Relaxed structures from a DFT study of F on S's site in Ge4SeS3 (P-1)

They can include metastable forms and reference structures, such as a clean host or a free molecule. Learned potentials proposed many of the starting structures, and made any amorphous part.

A periodic cell (FGe72S53Se18, charge +1), relaxed in r2SCAN+rVV10:
144
Lattice="6.8548 8.5378 -10.6638 6.9353 8.5062 10.6651 10.3842 -8.4173 -10.6642" pbc="T T T"
Ge 17.432 0.695 -20.142
Se 17.823 0.941 -17.619
Ge 14.658 1.143 -17.436
Ge 14.234 -0.897 -14.621
Ge 16.468 1.881 -14.582
Ge 13.073 4.753 -14.638
Ge 18.846 4.78 -14.61
Se 14.373 -3.424 -14.367
Se 13.22 2.228 -14.412
Se 18.981 2.257 -14.383
S 16.605 -0.523 -14.319
S 15.446 5.122 -14.344
S 21.21 5.153 -14.321
S 13.745 -0.575 -12.259
S 12.591 5.072 -12.272
S 18.354 5.102 -12.251
S 11.457 -3.404 -12.216
S 10.31 2.257 -12.243
S 16.067 2.289 -12.229
Ge 11.358 -0.975 -11.964
Ge 10.199 4.68 -11.976
Ge 15.962 4.712 -11.971
Ge 13.687 1.848 -11.916
Ge 12.525 7.487 -11.907
Ge 18.299 7.524 -11.9
Ge 15.055 -1.651 -9.408
Ge 9.259 -1.617 -9.445
Ge 11.61 1.176 -9.363
Ge 13.879 4.022 -9.419
Ge 19.637 4.005 -9.399
Ge 8.032 4.054 -9.445
Ge 16.224 6.827 -9.356
Ge 10.427 6.86 -9.35
Ge 17.379 1.166 -9.349
Ge 21.965 6.692 -9.331
Ge 12.608 -4.491 -9.229
S 9.214 0.793 -9.062
S 14.993 0.77 -9.059
S 11.503 3.592 -9.093
S 17.272 3.587 -9.072
S 13.827 6.44 -9.06
S 22.016 9.105 -9.132
S 10.39 9.257 -9.068
S 16.149 9.254 -9.092
S 12.681 -2.076 -9.05
S 19.584 6.42 -9.047
S 7.976 6.574 -9.023
F 10.731 -4.618 -8.598
S 7.698 -4.998 -7.149
S 6.355 0.715 -6.999
S 12.132 0.77 -7.001
Se 8.565 3.686 -6.96
S 10.956 6.414 -7.005
S 16.734 6.427 -7
Se 19.059 9.31 -6.966
Se 9.751 -1.994 -6.94
Se 15.553 -2.017 -6.921
Se 14.364 3.634 -6.933
Se 20.144 3.637 -6.911
S 5.164 6.335 -6.949
Se 13.246 9.287 -6.921
Ge 6.509 -1.697 -6.716
Ge 12.267 -1.618 -6.69
Ge 8.705 1.144 -6.696
Ge 14.503 1.113 -6.698
Ge 5.336 3.923 -6.678
Ge 11.089 4.013 -6.731
Ge 16.874 4.016 -6.71
Ge 13.336 6.759 -6.698
Ge 19.109 6.782 -6.685
Ge 9.969 9.651 -6.698
Ge 15.761 9.666 -6.729
Ge 9.95 -4.481 -6.596
Ge 7.502 6.806 -6.596
Ge 5.041 1.869 -3.959
Ge 10.824 1.907 -3.95
Ge 15.412 7.596 -3.962
Ge 14.246 13.234 -3.97
Ge 8.444 -1.001 -3.942
Ge 14.196 -0.977 -3.935
Ge 16.579 1.953 -3.944
Ge 7.252 4.641 -3.92
Ge 13.03 4.668 -3.932
Ge 18.806 4.698 -3.929
Ge 9.635 7.552 -3.946
Ge 11.86 10.323 -3.932
Ge 17.642 10.347 -3.949
Se 5.184 -0.657 -3.727
Se 10.952 -0.62 -3.722
Se 16.714 -0.574 -3.723
S 7.41 2.24 -3.653
S 18.954 2.291 -3.668
Se 9.76 5.026 -3.715
Se 15.541 5.067 -3.743
S 17.781 7.939 -3.658
Se 14.373 10.719 -3.713
S 16.613 13.583 -3.67
S 13.195 2.266 -3.637
S 12.005 7.917 -3.645
S 2.262 -0.641 -1.593
S 8.039 -0.604 -1.577
S 13.82 -0.578 -1.57
S 4.546 2.178 -1.6
S 10.329 2.216 -1.586
S 16.113 2.265 -1.572
S 6.837 5.052 -1.556
S 12.638 5.081 -1.562
S 9.135 7.862 -1.585
S 14.92 7.913 -1.589
S 11.46 10.733 -1.569
S 13.729 13.571 -1.593
Ge 2.15 1.793 -1.32
Ge 7.939 1.82 -1.295
Ge 13.722 1.842 -1.288
Ge 16.024 4.68 -1.273
Ge 6.745 7.479 -1.29
Ge 12.526 7.508 -1.29
Ge 11.329 13.152 -1.303
Ge 13.698 15.967 -1.29
Ge 4.471 4.593 -1.227
Ge 10.261 4.632 -1.228
Ge 9.086 10.283 -1.23
Ge 14.879 10.331 -1.237
Ge 11.663 1.16 1.224
Ge 13.954 4.028 1.188
Ge 10.448 6.805 1.246
Ge 5.908 1.141 1.26
Ge 8.191 3.954 1.292
Ge 12.766 9.616 1.301
S 5.805 3.551 1.616
S 11.596 3.582 1.587
S 8.075 6.369 1.577
S 13.831 6.429 1.572
S 10.385 9.221 1.606
S 12.647 12.046 1.593
S 8.741 3.53 3.643
S 2.972 3.519 3.709
Se 10.936 6.423 3.736
S 7.524 9.174 3.67
Ge 7.682 6.773 3.943
Ge 5.344 3.887 3.979
Ge 11.106 3.901 3.954
Ge 9.891 9.534 3.977
Ge 9.617 7.449 6.701

A periodic cell (FGe32S23Se8, atomic moments summing to 0.5 μB), relaxed in r2SCAN+rVV10:
64
Lattice="2.3529 -11.3034 -0.0003 -11.5463 -0.0593 -0.0006 -3.515 2.8268 -10.6645" pbc="T T T"
Ge -10.262 -4.647 -9.467
Ge -2.303 -1.767 -9.483
Ge -6.846 -7.457 -9.447
Ge -4.537 -4.609 -9.368
Ge -8.064 -1.8 -9.448
Ge -11.478 0.99 -9.383
Ge -5.698 1.069 -9.378
Ge -1.142 -7.114 -9.346
S -9.223 -7.894 -9.105
S -3.469 -7.82 -9.064
S -6.894 -5.032 -9.085
S -10.41 -2.239 -9.136
S -4.671 -2.176 -9.108
S -13.881 0.606 -9.111
S -8.087 0.629 -9.094
F -1.597 -5.258 -8.619
S -9.758 -5.046 -7.115
S -4.086 -4.997 -6.966
Se -7.544 -2.163 -6.953
Se -1.773 -2.188 -7.003
S -10.956 0.56 -7.035
S -5.182 0.66 -7.024
Se -6.388 -7.828 -6.947
Se -0.584 -7.756 -6.95
Ge -10.803 -1.854 -6.769
Ge -9.616 -7.427 -6.745
Ge -3.899 -7.412 -6.689
Ge -7.392 -4.689 -6.71
Ge -5.041 -1.748 -6.734
Ge -8.583 0.945 -6.727
Ge -2.808 1.012 -6.74
Ge -1.758 -4.687 -6.631
Ge -9.932 -9.526 -3.977
Ge -4.155 -9.496 -3.973
Ge -7.701 -6.771 -3.976
Ge -11.096 -3.868 -3.969
Ge -5.334 -3.868 -3.975
Ge -8.865 -1.131 -3.98
Ge -3.104 -1.084 -3.961
Ge -1.943 -6.726 -3.926
Se -10.973 -6.392 -3.756
S -7.561 -9.178 -3.697
S -1.78 -9.131 -3.669
Se -5.198 -6.379 -3.719
S -8.726 -3.533 -3.673
S -2.953 -3.49 -3.661
Se -12.142 -0.743 -3.729
Se -6.36 -0.717 -3.74
S -4.621 -9.186 -1.597
S 1.14 -9.119 -1.594
S -8.089 -6.354 -1.599
S -2.296 -6.318 -1.557
S -5.806 -3.529 -1.6
S -0.022 -3.472 -1.586
S -9.251 -0.701 -1.615
S -3.494 -0.653 -1.599
Ge -7.022 -9.575 -1.34
Ge -1.251 -9.531 -1.314
Ge -10.464 -6.767 -1.269
Ge -8.189 -3.931 -1.306
Ge -2.415 -3.896 -1.294
Ge -4.705 -6.783 -1.174
Ge -11.614 -1.114 -1.243
Ge -5.865 -1.111 -1.247

A periodic cell (FGe32S23Se8, atomic moments summing to 0.5 μB), relaxed in r2SCAN+rVV10 with forces of up to 0.12 eV/Å left:
64
Lattice="2.3529 -11.3034 -0.0003 -11.5463 -0.0593 -0.0006 -3.515 2.8268 -10.6645" pbc="T T T"
Ge -12.582 -7.583 -9.547
Ge -6.79 -7.478 -9.438
Ge -4.476 -4.611 -9.437
Ge -8.03 -1.836 -9.432
Ge -2.232 -1.78 -9.412
Ge -11.433 0.967 -9.379
Ge -5.657 1.01 -9.38
Ge -10.526 -4.691 -9.263
S -9.16 -7.908 -9.104
S -3.395 -7.905 -9.143
S -6.858 -5.055 -9.098
S -10.401 -2.251 -9.07
S -4.619 -2.204 -9.105
S -13.832 0.574 -9.084
S -8.055 0.582 -9.088
F -12.406 -4.621 -8.518
S -3.845 -5.051 -7.097
Se -6.252 -7.835 -6.957
Se -0.54 -7.774 -7.028
S -9.706 -5.087 -7.018
S -10.911 0.598 -7.018
S -5.14 0.608 -7.015
Se -7.524 -2.192 -6.938
Se -1.781 -2.077 -6.888
Ge -3.724 -7.448 -6.785
Ge -9.588 -7.49 -6.742
Ge -7.333 -4.704 -6.732
Ge -10.792 -1.794 -6.7
Ge -5.006 -1.794 -6.732
Ge -8.525 0.94 -6.722
Ge -2.765 1 -6.698
Ge -1.56 -4.551 -6.572
Ge -9.904 -9.566 -3.996
Ge -4.122 -9.558 -3.995
Ge -7.674 -6.813 -3.952
Ge -1.915 -6.782 -3.953
Ge -5.296 -3.892 -3.965
Ge -3.062 -1.109 -3.964
Ge -11.067 -3.901 -3.936
Ge -8.853 -1.167 -3.946
Se -10.956 -6.43 -3.75
S -7.526 -9.207 -3.693
S -1.75 -9.178 -3.691
Se -5.163 -6.414 -3.733
S -8.688 -3.572 -3.652
S -2.915 -3.526 -3.666
Se -12.111 -0.774 -3.728
Se -6.341 -0.776 -3.737
S -4.578 -9.216 -1.623
S 1.164 -9.174 -1.626
S -8.079 -6.391 -1.574
S -2.306 -6.353 -1.578
S -5.765 -3.563 -1.597
S 0.017 -3.546 -1.569
S -9.23 -0.726 -1.577
S -3.451 -0.688 -1.597
Ge -6.987 -9.6 -1.332
Ge -1.213 -9.573 -1.324
Ge -10.446 -6.824 -1.26
Ge -8.161 -3.963 -1.292
Ge -2.38 -3.921 -1.302
Ge -4.671 -6.814 -1.242
Ge -11.59 -1.149 -1.188
Ge -5.819 -1.135 -1.245

A periodic cell (FGe32S23Se8, atomic moments summing to 0.5 μB), relaxed in r2SCAN+rVV10:
64
Lattice="2.3529 -11.3034 -0.0003 -11.5463 -0.0593 -0.0006 -3.515 2.8268 -10.6645" pbc="T T T"
Ge -1.168 -7.2 -9.494
Ge -6.812 -7.473 -9.428
Ge -10.216 -4.628 -9.43
Ge -4.449 -4.637 -9.354
Ge -8.058 -1.816 -9.428
Ge -2.255 -1.797 -9.417
Ge -11.455 0.984 -9.38
Ge -5.712 1.043 -9.384
S -9.199 -7.896 -9.117
S -3.505 -7.871 -9.104
F -1.598 -5.438 -9.139
S -6.828 -5.047 -9.07
S -10.399 -2.229 -9.115
S -4.628 -2.201 -9.106
S -13.85 0.587 -9.104
S -8.088 0.616 -9.093
S -9.7 -5.043 -7.1
Se -0.605 -7.662 -6.998
S -4.011 -5.034 -6.95
S -10.93 0.575 -7.023
S -5.167 0.653 -7.034
Se -6.357 -7.825 -6.933
Se -7.511 -2.172 -6.944
Se -1.751 -2.101 -6.916
Ge -9.626 -7.429 -6.766
Ge -3.832 -7.445 -6.719
Ge -7.334 -4.702 -6.705
Ge -10.772 -1.832 -6.74
Ge -5.009 -1.748 -6.745
Ge -8.56 0.953 -6.724
Ge -2.807 1.102 -6.743
Ge -1.877 -4.484 -6.02
Ge -9.881 -9.566 -4
Ge -4.138 -9.507 -3.967
Ge -7.68 -6.809 -3.975
Ge -11.03 -3.924 -3.956
Ge -5.369 -3.916 -4.018
Ge -8.851 -1.141 -3.97
Ge -3.063 -1.058 -4.014
Ge -1.881 -6.775 -3.914
S -2.929 -3.524 -3.771
S -7.517 -9.206 -3.685
S -1.748 -9.159 -3.679
Se -10.927 -6.441 -3.741
Se -5.181 -6.409 -3.729
S -8.674 -3.552 -3.668
Se -12.109 -0.784 -3.735
Se -6.347 -0.732 -3.748
S -4.593 -9.185 -1.591
S 1.174 -9.165 -1.615
S -8.047 -6.394 -1.583
S -2.253 -6.353 -1.555
S -5.761 -3.542 -1.629
S 0.016 -3.535 -1.597
S -9.241 -0.721 -1.597
S -3.468 -0.699 -1.637
Ge -6.997 -9.596 -1.306
Ge -1.208 -9.577 -1.312
Ge -8.141 -3.965 -1.294
Ge -2.345 -3.958 -1.313
Ge -5.839 -1.123 -1.256
Ge -10.419 -6.816 -1.239
Ge -4.686 -6.784 -1.166
Ge -11.603 -1.157 -1.228

A periodic cell (FGe32S23Se8, charge +1), relaxed in HSE06:
64
Lattice="2.3529 -11.3034 -0.0003 -11.5463 -0.0593 -0.0006 -3.515 2.8268 -10.6645" pbc="T T T"
Ge -12.553 -7.458 -9.445
Ge -6.829 -7.441 -9.435
Ge -10.301 -4.721 -9.422
Ge -4.542 -4.556 -9.356
Ge -8.091 -1.778 -9.447
Ge -2.334 -1.73 -9.423
Ge -11.475 0.988 -9.376
Ge -5.726 1.073 -9.395
S -9.199 -7.896 -9.101
S -3.403 -7.787 -9.104
F -12.2 -5.371 -9.14
S -6.91 -5.017 -9.09
S -10.466 -2.288 -9.106
S -4.706 -2.139 -9.104
S -13.883 0.636 -9.092
S -8.119 0.652 -9.107
S -9.784 -5.059 -7.081
Se -6.334 -7.809 -6.958
Se -0.593 -7.693 -6.963
S -4.041 -4.984 -6.971
Se -7.597 -2.141 -6.961
S -10.939 0.589 -7.04
S -5.206 0.696 -7.046
Se -1.827 -2.028 -6.905
Ge -9.615 -7.442 -6.751
Ge -3.824 -7.392 -6.737
Ge -7.423 -4.667 -6.736
Ge -10.829 -1.814 -6.745
Ge -5.09 -1.705 -6.739
Ge -8.568 0.964 -6.741
Ge -2.842 1.063 -6.727
Ge -1.957 -4.382 -5.955
Ge -9.872 -9.552 -3.978
Ge -4.126 -9.513 -3.994
Ge -7.67 -6.816 -3.975
Ge -5.419 -3.88 -3.998
Ge -8.848 -1.149 -3.997
Ge -3.078 -1.014 -4.001
Ge -1.895 -6.771 -3.918
Ge -11.052 -3.899 -3.946
Se -10.942 -6.418 -3.762
S -2.993 -3.475 -3.75
Se -6.338 -0.737 -3.77
S -7.504 -9.208 -3.694
S -1.747 -9.146 -3.666
Se -5.174 -6.386 -3.745
S -8.696 -3.557 -3.675
Se -12.11 -0.769 -3.736
S -4.59 -9.181 -1.633
S 1.193 -9.152 -1.608
S -8.071 -6.382 -1.601
S -2.299 -6.318 -1.576
S -5.784 -3.529 -1.633
S -0.004 -3.514 -1.591
S -9.231 -0.722 -1.634
S -3.474 -0.671 -1.635
Ge -6.974 -9.606 -1.354
Ge -1.194 -9.561 -1.307
Ge -10.433 -6.806 -1.301
Ge -4.684 -6.776 -1.261
Ge -8.168 -3.954 -1.31
Ge -2.366 -3.921 -1.31
Ge -11.589 -1.142 -1.261
Ge -5.851 -1.105 -1.277

A periodic cell (FGe32S23Se8, net moment 1 μB), relaxed in HSE06 with forces of up to 0.11 eV/Å left:
64
Lattice="2.3529 -11.3034 -0.0003 -11.5463 -0.0593 -0.0006 -3.515 2.8268 -10.6645" pbc="T T T"
Ge -1.218 -7.401 -9.668
F -1.679 -5.615 -9.557
Ge -6.8 -7.42 -9.413
Ge -4.471 -4.587 -9.449
Ge -8.056 -1.831 -9.372
Ge -2.254 -1.692 -9.395
Ge -5.722 0.955 -9.378
Ge -11.463 1.068 -9.375
S -3.499 -7.965 -9.142
S -9.168 -7.821 -9.08
S -6.845 -5.005 -9.062
S -4.608 -2.169 -9.074
S -8.102 0.592 -9.07
S -13.865 0.662 -9.11
S -10.419 -2.204 -8.971
Ge -10.8 -4.574 -8.824
Se -0.592 -7.623 -7.084
S -3.695 -5.014 -7.146
S -10.929 0.711 -7.013
S -5.155 0.658 -7.021
Se -6.276 -7.769 -6.933
Se -7.492 -2.153 -6.903
Se -1.776 -2.019 -6.886
Ge -3.702 -7.405 -6.79
S -9.567 -5.034 -6.831
Ge -1.357 -4.49 -6.823
Ge -2.807 1.147 -6.758
Ge -9.602 -7.441 -6.72
Ge -7.201 -4.669 -6.705
Ge -4.988 -1.736 -6.709
Ge -8.541 1.012 -6.718
Ge -10.804 -1.65 -6.642
Ge -9.884 -9.565 -4.033
Ge -4.159 -9.513 -3.988
Ge -1.928 -6.73 -3.977
Ge -11.079 -3.924 -3.987
Ge -3.094 -1.101 -3.963
Ge -7.677 -6.798 -3.939
Ge -5.334 -3.857 -3.933
Ge -8.865 -1.141 -3.927
S -7.527 -9.191 -3.652
S -1.788 -9.13 -3.711
Se -10.962 -6.434 -3.749
Se -5.171 -6.38 -3.723
Se -12.12 -0.782 -3.736
Se -6.356 -0.735 -3.73
S -8.721 -3.541 -3.63
S -2.97 -3.491 -3.638
S 1.128 -9.176 -1.698
S -4.6 -9.187 -1.626
S -8.087 -6.373 -1.582
S -2.337 -6.321 -1.609
S -5.813 -3.526 -1.575
S -0.033 -3.535 -1.63
S -9.268 -0.701 -1.566
S -3.499 -0.657 -1.615
Ge -1.254 -9.539 -1.366
Ge -6.995 -9.58 -1.294
Ge -10.448 -6.833 -1.278
Ge -8.193 -3.945 -1.286
Ge -2.423 -3.909 -1.305
Ge -11.628 -1.188 -1.251
Ge -4.695 -6.779 -1.235
Ge -5.86 -1.103 -1.242

A periodic cell (FGe32S23Se8, charge -1), relaxed in HSE06 with forces of up to 0.18 eV/Å left:
64
Lattice="2.3529 -11.3034 -0.0003 -11.5463 -0.0593 -0.0006 -3.515 2.8268 -10.6645" pbc="T T T"
Ge -1.202 -7.432 -9.686
F -1.677 -5.654 -9.643
Ge -6.791 -7.411 -9.408
Ge -4.421 -4.599 -9.413
Ge -8.105 -1.838 -9.351
Ge -5.71 0.937 -9.357
Ge -11.447 1.071 -9.359
Ge -2.204 -1.732 -9.304
S -3.489 -7.983 -9.149
S -9.161 -7.823 -9.097
S -6.823 -5.005 -9.062
S -13.854 0.649 -9.107
S -8.1 0.595 -9.057
S -10.455 -2.187 -8.954
S -4.579 -2.175 -9.04
Ge -10.918 -4.589 -8.806
S -3.624 -5.018 -7.172
Se -0.576 -7.601 -7.117
S -5.145 0.649 -7.005
S -10.929 0.745 -6.996
Se -6.253 -7.752 -6.935
Se -7.485 -2.157 -6.893
Ge -3.665 -7.372 -6.805
S -9.561 -5.034 -6.831
Se -1.756 -2.004 -6.825
Ge -2.793 1.158 -6.767
Ge -9.579 -7.424 -6.732
Ge -7.202 -4.683 -6.709
Ge -1.181 -4.495 -6.731
Ge -4.978 -1.752 -6.691
Ge -10.803 -1.631 -6.652
Ge -8.545 1.032 -6.708
Ge -9.895 -9.569 -4.063
Ge -11.074 -3.91 -4.064
Ge -4.182 -9.506 -3.984
Ge -1.974 -6.69 -4.015
Ge -3.102 -1.11 -3.968
Ge -7.701 -6.796 -3.946
Ge -5.355 -3.848 -3.92
Ge -8.863 -1.168 -3.93
Se -11.006 -6.417 -3.791
S -7.543 -9.191 -3.651
S -1.818 -9.117 -3.728
Se -5.2 -6.374 -3.711
Se -12.133 -0.78 -3.72
Se -6.367 -0.728 -3.713
S -8.672 -3.558 -3.635
S -2.982 -3.494 -3.628
S 1.089 -9.155 -1.747
S -0.044 -3.548 -1.664
S -4.622 -9.183 -1.621
S -8.112 -6.381 -1.596
S -2.349 -6.317 -1.62
S -5.812 -3.526 -1.556
S -9.265 -0.724 -1.567
S -3.503 -0.649 -1.619
Ge -1.28 -9.527 -1.394
Ge -7.014 -9.588 -1.277
Ge -10.491 -6.811 -1.315
Ge -8.209 -3.953 -1.298
Ge -2.416 -3.917 -1.299
Ge -4.712 -6.773 -1.216
Ge -11.624 -1.217 -1.248
Ge -5.855 -1.105 -1.229

A periodic cell (FGe32S23Se8, charge +1), relaxed in DD-RSH-CAM with forces of up to 0.16 eV/Å left:
64
Lattice="2.3529 -11.3034 -0.0003 -11.5463 -0.0593 -0.0006 -3.515 2.8268 -10.6645" pbc="T T T"
Ge -12.561 -7.461 -9.457
Ge -8.105 -1.778 -9.454
Ge -6.844 -7.438 -9.441
Ge -10.293 -4.724 -9.433
Ge -4.545 -4.553 -9.366
Ge -2.34 -1.721 -9.432
Ge -11.473 0.993 -9.382
Ge -5.728 1.078 -9.398
F -12.149 -5.401 -9.163
S -9.216 -7.892 -9.101
S -3.414 -7.783 -9.111
S -6.913 -5.01 -9.093
S -10.48 -2.289 -9.112
S -4.717 -2.133 -9.106
S -13.887 0.645 -9.098
S -8.121 0.653 -9.115
S -9.784 -5.064 -7.081
Se -6.332 -7.795 -6.959
Se -0.591 -7.683 -6.965
S -4.048 -4.985 -6.971
Se -7.6 -2.133 -6.961
S -10.943 0.586 -7.039
S -5.209 0.69 -7.045
Se -1.834 -2.021 -6.904
Ge -9.609 -7.447 -6.736
Ge -3.818 -7.394 -6.728
Ge -7.426 -4.666 -6.732
Ge -10.827 -1.815 -6.738
Ge -5.085 -1.711 -6.73
Ge -8.572 0.972 -6.744
Ge -2.844 1.065 -6.725
Ge -1.963 -4.38 -5.946
Ge -9.871 -9.556 -3.975
Ge -4.124 -9.511 -3.996
Ge -7.672 -6.812 -3.981
Ge -5.423 -3.879 -4.002
Ge -8.848 -1.148 -4.006
Ge -3.08 -1.007 -4.011
Ge -1.906 -6.768 -3.925
Ge -11.051 -3.898 -3.942
Se -10.945 -6.429 -3.77
Se -6.334 -0.739 -3.77
S -7.5 -9.206 -3.696
S -1.744 -9.142 -3.663
Se -5.173 -6.392 -3.745
S -8.692 -3.555 -3.673
S -2.994 -3.47 -3.746
Se -12.106 -0.779 -3.731
S -4.588 -9.189 -1.628
S 1.197 -9.143 -1.602
S -8.067 -6.389 -1.597
S -2.287 -6.323 -1.57
S -5.782 -3.535 -1.625
S -0.002 -3.514 -1.582
S -9.219 -0.727 -1.633
S -3.465 -0.676 -1.63
Ge -6.974 -9.61 -1.351
Ge -1.192 -9.566 -1.299
Ge -10.437 -6.793 -1.304
Ge -4.676 -6.78 -1.256
Ge -8.167 -3.96 -1.303
Ge -2.372 -3.92 -1.299
Ge -11.582 -1.139 -1.251
Ge -5.842 -1.111 -1.271

A periodic cell (FGe32S23Se8, net moment 1 μB), relaxed in DD-RSH-CAM with forces of up to 0.14 eV/Å left:
64
Lattice="2.3529 -11.3034 -0.0003 -11.5463 -0.0593 -0.0006 -3.515 2.8268 -10.6645" pbc="T T T"
Ge -1.228 -7.373 -9.67
F -1.679 -5.621 -9.551
Ge -4.472 -4.581 -9.455
Ge -6.811 -7.419 -9.413
Ge -8.069 -1.825 -9.378
Ge -2.267 -1.686 -9.406
Ge -5.713 0.957 -9.378
Ge -11.464 1.075 -9.379
S -3.507 -7.961 -9.143
S -9.182 -7.814 -9.088
S -6.844 -5.002 -9.06
S -4.625 -2.162 -9.075
S -8.098 0.599 -9.074
S -13.872 0.671 -9.114
S -10.436 -2.203 -8.968
Ge -10.792 -4.576 -8.821
Se -0.595 -7.605 -7.087
S -3.692 -5.025 -7.15
S -10.936 0.712 -7.01
S -5.158 0.653 -7.013
Se -6.271 -7.761 -6.931
Se -7.496 -2.148 -6.906
Se -1.785 -2.016 -6.892
Ge -3.698 -7.412 -6.78
S -9.568 -5.026 -6.819
Ge -1.362 -4.498 -6.808
Ge -2.811 1.153 -6.758
Ge -9.6 -7.442 -6.714
Ge -7.196 -4.67 -6.696
Ge -4.985 -1.742 -6.696
Ge -8.547 1.013 -6.713
Ge -10.812 -1.653 -6.629
Ge -9.879 -9.569 -4.039
Ge -4.158 -9.513 -3.993
Ge -7.677 -6.794 -3.953
Ge -1.936 -6.729 -3.989
Ge -11.076 -3.924 -3.99
Ge -3.095 -1.105 -3.969
Ge -5.334 -3.853 -3.931
Ge -8.872 -1.135 -3.937
Se -10.967 -6.445 -3.757
S -7.522 -9.189 -3.657
S -1.786 -9.131 -3.718
Se -5.167 -6.382 -3.728
Se -12.116 -0.797 -3.738
Se -6.358 -0.743 -3.728
S -8.716 -3.534 -3.634
S -2.968 -3.495 -3.638
S 1.13 -9.177 -1.701
S -4.592 -9.195 -1.625
S -8.072 -6.378 -1.586
S -2.32 -6.328 -1.606
S -5.816 -3.534 -1.566
S -0.028 -3.541 -1.625
S -9.252 -0.705 -1.561
S -3.487 -0.663 -1.61
Ge -1.257 -9.545 -1.366
Ge -6.993 -9.582 -1.29
Ge -10.441 -6.827 -1.289
Ge -8.2 -3.951 -1.285
Ge -2.423 -3.914 -1.3
Ge -4.683 -6.782 -1.236
Ge -11.617 -1.189 -1.244
Ge -5.851 -1.109 -1.235

A periodic cell (FGe32S23Se8, charge -1), relaxed in DD-RSH-CAM with forces of up to 0.24 eV/Å left:
64
Lattice="2.3529 -11.3034 -0.0003 -11.5463 -0.0593 -0.0006 -3.515 2.8268 -10.6645" pbc="T T T"
Ge -1.208 -7.416 -9.697
F -1.677 -5.666 -9.643
Ge -6.792 -7.411 -9.419
Ge -4.418 -4.602 -9.42
Ge -8.107 -1.837 -9.363
Ge -5.707 0.937 -9.364
Ge -11.449 1.067 -9.366
Ge -2.209 -1.729 -9.315
S -3.491 -7.981 -9.154
S -9.162 -7.824 -9.101
S -6.823 -5.003 -9.069
S -8.101 0.598 -9.065
S -13.859 0.654 -9.115
S -10.46 -2.188 -8.961
S -4.583 -2.176 -9.043
Ge -10.91 -4.59 -8.818
S -3.627 -5.019 -7.169
Se -0.583 -7.597 -7.121
S -10.929 0.746 -6.995
S -5.146 0.65 -7.003
Se -6.256 -7.748 -6.935
Se -7.489 -2.154 -6.894
Ge -3.663 -7.373 -6.802
S -9.565 -5.031 -6.834
Se -1.763 -2.005 -6.827
Ge -2.793 1.156 -6.767
Ge -9.58 -7.423 -6.73
Ge -7.202 -4.685 -6.709
Ge -1.192 -4.502 -6.721
Ge -4.977 -1.752 -6.685
Ge -8.543 1.031 -6.707
Ge -10.804 -1.632 -6.649
Ge -9.896 -9.565 -4.063
Ge -11.075 -3.908 -4.068
Ge -4.181 -9.504 -3.987
Ge -1.975 -6.689 -4.019
Ge -3.102 -1.111 -3.972
Ge -7.698 -6.797 -3.949
Ge -5.36 -3.846 -3.922
Ge -8.862 -1.169 -3.932
Se -11.003 -6.418 -3.792
S -7.542 -9.192 -3.65
S -1.815 -9.117 -3.729
Se -5.195 -6.375 -3.71
Se -12.127 -0.781 -3.718
Se -6.363 -0.73 -3.71
S -8.67 -3.56 -3.636
S -2.985 -3.496 -3.63
S 1.091 -9.156 -1.738
S -0.043 -3.551 -1.663
S -4.616 -9.185 -1.616
S -8.107 -6.384 -1.591
S -2.345 -6.318 -1.615
S -9.261 -0.724 -1.56
S -3.497 -0.649 -1.616
S -5.809 -3.528 -1.548
Ge -1.282 -9.526 -1.388
Ge -7.013 -9.586 -1.267
Ge -10.488 -6.81 -1.306
Ge -8.207 -3.953 -1.292
Ge -2.417 -3.917 -1.294
Ge -4.709 -6.773 -1.204
Ge -11.622 -1.219 -1.236
Ge -5.851 -1.106 -1.217
